First-principles data

* alpha-AlF3 (R-3c), interstitial Cu: HSE d<sub>NN</sub>(Cu–F) at q = +2 1.94 angstrom, d<sub>NN</sub>(Cu–F) at q = +1 2.08 angstrom, d<sub>NN</sub>(Cu–F) at q = 0 2.25 angstrom, d<sub>NN</sub>(Cu–F) at q = -1 2.29 angstrom
* beta-YF<sub>3</sub>, Cu at the Y position: HSE (remark: this charge state isn't settled) d<sub>NN</sub>(Cu–F) at q = -1 1.93 angstrom, Cu dopant offset from the lattice site at q = -1 0.81 angstrom, d<sub>NN</sub>(Cu–F) at q = -2 2.30 angstrom, Cu dopant offset from the lattice site at q = -2 0.25 angstrom, d<sub>NN</sub>(Cu–F) at q = -4 2.15 angstrom, Cu dopant offset from the lattice site at q = -4 1.24 angstrom